formula  symmetry  case  functional  remark  result  measured
ScSbSe2Te  -  neutral V_Se (next to 2 Sb and 1 Sc) in a sheet, supercell of 30 atoms  HSEsol  doubtful  electron affinity χ 4.17 eV  -
Nb2CSe2  -  Si_C in a sheet, site fraction 1/9  DFT-PBEsol  -  average DOS within approximately ±0.4 eV of the Fermi level 0.225 states/eV per atom  -
L21 Ni2MgSb  -  Ag_Ni, site fraction 1/16  DFT-HSE06  -  ΔE_sub 1.11 eV  -
ScGeTe3  No. 11  sheet, 2 layers thick  TM  -  WF 5.30 eV  -
ZrSn4S2Se8  P3m1  neutral Se vacancy (site 1 of 8), 45-atom cell, from the pure elements  PET-MAD-S 1.6 (machine-learned potential)  doubtful: it includes the strain energy of another functional's geometry  defect formation enthalpy ΔH_f 1.29 eV  -
Bi3Te2Se  No. 164  neutral V_Se, supercell of 36 atoms  r²SCAN+rVV10  -  mean radial displacement of the defect's first coordination shell (positive outward) -0.108 Å; max. displacement of host atoms 0.167 Å  -
Cu2NiTi  No. 129  (101) face, 8.8 Å thick film  DFT (LDA)  doubtful: it includes the strain energy of another functional's geometry  γ_surf 2.53 J/m²  -
Mo5V3  No. 229  -  r²SCAN-L  -  average DOS within approximately ±0.4 eV of the Fermi level 0.682 states/eV per atom  -
BiSbOS2  Cmme  Se substituting for S (4-fold site), 1 in 12  HSE06+D3(BJ)  -  ΔE_sub 0.21 eV  -
BiInSc4N2  No. 187  -  MVS  -  average DOS within approximately ±0.4 eV of the Fermi level 0.446 states/eV per atom  -
SnRbSe2S  No. 2  Te_S, 25% Te-doped  RS-DDH  -  calculated largest E_g near the Fermi energy 2.530 eV; calculated energy gap between occupied and unoccupied states 2.530 eV  -
ZnTe  F-43m  (110) surface, 12.8 Å film  DFT-PBEsol  -  γ_surf 0.34 J/m²  surface energy 0.56 J/m² ((110) face, fracture energy, fracture experiments)